First-principles data

crystal, space group, system, method, remark, result
TaMo4CN4, #156, -, DFT (LDA), -, D(E) averaged from about 0.4 eV below to about 0.4 eV above E_F 0.409 states/eV per atom
Pt5Ni4, #12, "(001) slab, 7.6 Å film", HISS, doubtful, electron work function 4.7 eV
Zr2CoNi3Si4, P-4m2, "neutral Co-on-Zr antisite, 40-atom cell", DFT (LDA), doubtful: the smearing may have much effect on the result, spin polarization P close to the Fermi level -5.44 %; M_tot per cell 1.162 μ_B; largest on-site spin moment 1.055 μ_B
Cd2AlBiO6, #146, -, evGW0@r²SCAN, doubtful, computed largest energy gap near the Fermi level 1.933 eV
TlAlPo2, #140, "(101) slab, 5.4 Å film", DFT-r2SCAN, -, surface energy γ 0.1 J/m2
Hf3Zr5C2N2, #5, -, vdW-DF-cx, -, computed energy gap 0.0 eV
La2Rh2Pd, #127, "(101) slab, 5.1 Å film", DFT-PBEsol, -, surface energy γ 1.1 J/m2
MgLa3AlS7, #173, "arsenic dopant on a sulfur site (As_S) (site 3 of 3), 1 in 14", mBEEF, -, M_tot per cell 0.999 μ_B; largest on-site spin moment 0.324 μ_B
RaCrS2, #129, -, optPBE-vdW, doubtful: it includes the strain energy of another functional's geometry, formation energy per atom -1.4 eV per atom
NaAlI4 (sodium tetraiodoaluminate), #82, -, DFT-PBEsol, -, lowest zone-center optical phonon frequency (negative if imaginary) 18.19 cm^-1
HCuOF, #14, "silver dopant on a copper site (Ag_Cu), 1 in 8", DFT-HSE06, -, computed largest energy gap near the Fermi level 2.581 eV; computed energy of the lowest unoccupied state relative to the highest occupied state 2.581 eV; M_tot per cell 0.000 μ_B; largest on-site spin moment 0.799 μ_B
NiSn, P6/mmm, "(10-11) surface, 8.3 Å film", DFT-HSE06, -, electron work function 4.7 eV
Sr4Ir4Ga2SiGe, I4mm, -, PET-OMat-S (machine-learned potential), -, formation energy per atom -0.6 eV per atom
Nb8Rh, I4/mmm, "(110) surface, 20.5 Å film", DFT (LDA), -, D(E) averaged from about 0.2 eV below to about 0.2 eV above E_F 0.927 states/eV per atom
Zn2SiO4 (zinc silicate), #122, "manganese dopant on a zinc site (Mn_Zn), 1 in 12", r²SCAN+rVV10, -, M_tot per cell 5 μ_B; largest on-site spin moment 4.219 μ_B
Ag6ZnGa5, #12, -, DFT-r2SCAN, -, mean atomic volume 17 Å³ per atom
Zr7TaHg8, #12, far pair, r²SCAN+rVV10, -, D(E) averaged from about 0.4 eV below to about 0.4 eV above E_F 0.843 states/eV per atom
Ag4Hg2Sn2S5ClSe2, Cm, far pair, DFT-PBEsol, doubtful, pair interaction energy E_int (negative values indicate attraction) -0.475 eV
Zr3TiNb3N8, R-3m, "neutral N vacancy (6-fold site), 30-atom cell, from the pure elements", DFT-r2SCAN, -, formation enthalpy 2.8 eV
SrCu2O3, #65, "fluorine dopant on an oxygen site (F_O) (3-fold site), 5.56% F", DFT-r2SCAN, -, D(E) averaged from about 0.4 eV below to about 0.4 eV above E_F 0.307 states/eV per atom
alpha-CaB2H8, Fddd, "neutral Li interstitial, 44-atom cell", DFT-PBEsol, -, computed largest energy gap near the Fermi level 4.481 eV; computed energy of the lowest unoccupied state relative to the highest occupied state 0.000 eV
KInH, #166, "(11-20) slab, 5.1 Å film", DFT-r2SCAN, -, ionization energy 2.7 eV
PtCu2Al2, #156, "neutral copper on the aluminum site (Cu_Al) (9-fold site), 30-atom cell", DFT-HSE06, -, D(E) averaged from about 0.4 eV below to about 0.4 eV above E_F 0.295 states/eV per atom
Hf4Zr3C2N5, P1, "neutral Hf vacancy (site 1 of 4), 42-atom cell", DFT-r2SCAN, -, average outward displacement of the defect's nearest neighbors 0.111 Å; maximum host-atom displacement Δr_max 0.115 Å
In2Ga4As3Sb3, #157, "lead dopant on an indium site (Pb_In), 1 in 6", DFT (LDA), doubtful, M_tot per cell 0.292 μ_B; largest on-site spin moment 0.051 μ_B
hcp Fe, P63/mmc, -, PBEsol+DMFT, -, largest paramagnetic-state d-shell local moment at long times 0.318 μ_B; largest instantaneous d-shell magnetic moment 1.850 μ_B
HgC4N2H4Br2, C2/m, "neutral H vacancy, 26-atom cell, from the pure elements", rVV10, -, formation enthalpy 2.6 eV
LaAu4AgGa2, #166, "neutral gallium on the silver site (Ga_Ag), 32-atom cell", DFT-HSE06, -, D(E) averaged from about 0.4 eV below to about 0.4 eV above E_F 0.311 states/eV per atom
GaAl6As7, #146, "neutral aluminum vacancy defect (v_Al) (site 1 of 2), 56-atom cell", sX-LDA, -, computed largest energy gap near the Fermi level 0.876 eV; M_tot per cell 3 μ_B; largest on-site spin moment 0.324 μ_B
Sc6HfTi3N8, #8, -, DFT-PBEsol, -, mean atomic volume 12 Å³ per atom
Rh3Sn4, #166, -, SevenNet-l3i5 (machine-learned potential), -, mean atomic volume 21 Å³ per atom
MgTiAu4, #123, "(110) slab, 9.6 Å film", MS1, -, electron work function 4.5 eV